{"formula": "trigonal ordered Cs₁.₅Na₀.₅AgH₃", "sg": "P-3m1", "xc": "r2SCAN shifted to the HSE06 gap", "refractive index at long wavelengths": 1.80, "electronic permittivity": 3.26, "refractive index at 589 nm": 1.88, "birefringence at long wavelengths": 0.029, "birefringence at 589 nm": 0.039, "Abbe number": 13}